Simulation summary

Crystal, Space group, Theory, Remark, Result
monoclinic Cd4ZnHgS3Te3, No. 8, DFT (PBEsol), -, cell volume per atom 28 Å^3/atom
Rb3KNa2Li2Te4, Fmm2, TASK, doubtful, directionally averaged hole effective mass (harmonic mean) 1.198 m_0
LuWN3, C2/c, HSE06 hybrid DFT, -, Lu–neighbour distance averaged over the 6 closest atoms 2.355 Å
monoclinic Tl3SbAs2Te6, No. 12, r2SCAN meta-GGA, -, Hill-averaged shear modulus GH 20.44 GPa; Hill Young's modulus EH 51.35 GPa; enthalpy of mixing ΔH_mix from the R-3m end members TlAsTe2 and TlSbTe2 4.846 meV atom⁻¹; ν_VRH 0.256; longitudinal sound velocity vl (polycrystalline) 2.957 km s⁻¹; shear sound speed (polycrystalline) 1.694 km s⁻¹